formula  symmetry  system  functional  remark  result
hexagonal AlN  P6_3mc  V on Al's site at the threading mixed (a+c) dislocation, Burgers vector b = 1/3⟨11-23⟩, ξ ∥ [0001], glide plane (1-100), most stable core structure found, defect spacing of 10.0 Å along the dislocation line  DFT-r2SCAN  -  nearest-neighbor distance of V in bulk, q = 0 1.97 Å; Lowdin charge of V, bulk defect in charge state 0 1.22 e; Hirshfeld magnetic moment of V in the bulk in charge state 0 1.73 Bohr magnetons; relaxation volume in the bulk, charge state 0 3.6 Å^3
V atom inserted into amorphous Si3N4  -  q = +3, average of the lowest-energy sites of the cells  DFT-r2SCAN  this method missed its lab check; a learned potential made the glass; the guest binds to a flaw of the glass in some cells  separation of the vanadium atom from its closest neighbor 1.91 Å
cubic Si  Fd-3m  interstitial V at the Frank partial of interstitial type, Burgers vector 1/3⟨111⟩, line along ⟨110⟩, fault plane (111), core structure: 5/7 ring, with every atom fourfold, one defect per 15.4 Å of line  DFT-r2SCAN  -  nearest-neighbor distance of V at the dislocation core, charge state 0 2.44 Å; net atomic charge of V at the dislocation core from Löwdin population analysis, charge state 0 0.64 e; Hirshfeld-projected atomic moment of vanadium at the dislocation core for defect charge 0 2.24 Bohr magnetons; core-centre distance of the minimum-energy site, charge 0 1.8 Å; ΔV/V (Voronoi) of its most favorable site in the clean core (q = 0) 1.2 %